{"formula": "the fcc Cu(111) / 7.5 S atoms per nm² / fcc Cu(111) junction", "case": "listed from the bottom up, close-packed rows parallel, the two leads twinned", "xc": "r²SCAN", "remark": "an idealized interface; a lower structure may exist", "net areal charge of the S from Bader (QTAIM) partitioning [e/nm²]": -5.8}
{"formula": "fcc Rh(111)/S (3.6 atoms/nm²)/fcc Rh(111) interface", "case": "stack given from the bottom upwards, close-packed rows parallel, two leads in alignment", "xc": "r²SCAN", "remark": "an idealized interface", "net areal charge of the S from Bader (QTAIM) partitioning [e/nm²]": -1.2}
{"formula": "fcc Ir(111)/S (6.9 atoms/nm²)/fcc Ir(111) interface", "case": "layers listed bottom-up, with close-packed rows aligned and the two leads in twin orientation", "xc": "r²SCAN", "remark": "an idealized interface", "net areal charge of the S from Bader (QTAIM) partitioning [e/nm²]": -2.0}